compound, system, functional, remark, C_Q (e²qQ/h) of ¹¹⁵In [MHz]
underdense amorphous InGaZnO4 of density 4.75 g/cm³, "In atom (bonded to 3 O and 1 H; to 4 O without the defect; 1.96 Å from the defect) at an O vacancy holding one H (charge -1; as H on metal; the missing O was bonded to 2 In and 1 Ga; nearest metals Ga at 1.9 Å, In at 2.0 Å, In at 3.1 Å, Zn at 3.1 Å and In at 3.8 Å)", HSE06 on r2SCAN geometries, "such values missed their lab check, which had only other elements; a learned potential made the glass; it may ionize in a larger cell; metals trap two of the electrons, and in HSE06 such forms are almost never as stable as charge +1", 345